[DFT-r2SCAN] CaBi₂S₂O₂ [#8]: density = 5.464 g/cm³, mean distance to the nearest neighbour = 2.332 Å, lattice constant a = 12.47 Å, lattice constant b = 3.739 Å, lattice constant c = 7.698 Å, β of the conventional cell = 110.2 °
[DFT-r2SCAN] CaS₂ [#140]: density = 2.745 g/cm³, mean distance to the nearest neighbour = 2.381 Å, lattice constant a = 5.916 Å, lattice constant c = 7.203 Å, mean distance from the Ca site to its 8 nearest neighbours = 2.951 Å
[HSE06+D3] Ir4SO3Cl4 [P3m1]: density = 8.378 g/cm³, mean distance to the nearest neighbour = 2.191 Å, lattice constant a = 6.662 Å, lattice constant c = 5.109 Å, mean distance from S to its 3 nearest neighbours = 2.317 Å, mean distance from O to its 3 nearest neighbours = 2.100 Å
[DFT-r2SCAN] Cs₂HgFBr₃ [#71]: density = 4.938 g/cm³, mean distance to the nearest neighbour = 2.879 Å, lattice constant a = 4.772 Å, lattice constant b = 5.654 Å, lattice constant c = 18.07 Å, mean distance from the F site to its 2 nearest neighbours = 2.386 Å
[DFT-r2SCAN] HfSi₂ [#181]: density = 8.112 g/cm³, mean distance to the nearest neighbour = 2.666 Å, lattice constant a = 4.938 Å, lattice constant c = 6.823 Å, mean distance from the Hf site to its 10 nearest neighbours = 2.793 Å [expt.: HfSi2 (Cmcm): density 8 g/cm³]
[DFT-r2SCAN] Cd2Zn3Se4Te [R3m]: density = 5.479 g/cm³, mean distance to the nearest neighbour = 2.521 Å, lattice constant a = 4.178 Å, lattice constant c = 51.98 Å, mean distance from the Cd site to its 4 nearest neighbours = 2.692 Å
[DFT-r2SCAN] SrRuCuSi₂ [#119]: density = 5.783 g/cm³, mean distance to the nearest neighbour = 2.555 Å, lattice constant a = 4.091 Å, lattice constant c = 10.58 Å, mean distance from the Cu site to its 4 nearest neighbours = 2.389 Å
[DFT-r2SCAN] K₃NaZn₂Se₄ [#8]: density = 3.470 g/cm³, mean distance to the nearest neighbour = 2.774 Å, lattice constant a = 14.55 Å, lattice constant b = 6.387 Å, lattice constant c = 6.844 Å, β of the conventional cell = 118.0 °